DFT results

NiSi [Pnma], carbon atoms inserted at random interstitial positions, 6.2 for every 100 sites of the host lattice, starting from the site picked by a density functional theory search | LDA on PBEsol geometries (remark: the interstitials may not be on their most stable site; a cell changed shape, which a film might not allow; not fully relaxed) | ΔE per interstitial when the relaxation is started instead from the site chosen by a machine-learned potential 0.07 eV
TiSi2 [Cmcm], oxygen atoms inserted at random interstitial positions, defect-to-lattice-site ratio 12.1:100 | LDA on PBEsol geometries (remark: the interstitials may not be on their most stable site; a cell changed shape, which a film might not allow) | energy difference per interstitial atom for the alternative start on the site located by a subsequent DFT search 0.06 eV
Al3Sc [Pm-3m], hydrogen atoms inserted at random interstitial positions, 12.0 defects/100 lattice sites, MLIP-chosen starting site | LDA on PBEsol geometries (remark: the interstitials may not be on their most stable site) | per-interstitial energy change if relaxed from the site found by a DFT search instead -0.03 eV